Task: estimate the DD-r2SCANH result for an In atom occupying a Zn lattice site (InZn) (3-fold site) in magnesium zinc tungsten oxide MgZn2WO6 (space group R3) (site fraction 1/8) (remark: doubtful: the k-mesh, or the interpolation on it, may be too coarse).
Answer: theoretical gap between filled and empty levels 0.267 eV

Task: estimate the GGA-PBEsol result for a neutral Pt self-interstitial (Pt_i) in platinum silver telluride Pt2AgTe3 (space group P-3m1) (supercell of 36 atoms) (remark: doubtful: the average over energy may be far from the value at the Fermi level itself, and can even change the other way).
Answer: density of states within about 0.4 eV of the Fermi level 0.322 states/eV per atom

Q: What does r2SCAN meta-GGA give for the (11-20) surface plane of Ti-Ta-Nb-Mo compound TiTa2NbMo4 (space group R-3m) (film thickness 4.5 Å)?
A: The surface energy is 2.73 J/m².

Q: What does HSEsol give for Hf substituting for Zr in ScZrBi (space group I4/mmm) (1 in 10)?
A: The density of states within about 0.4 eV of the Fermi level is 0.736 states/eV per atom.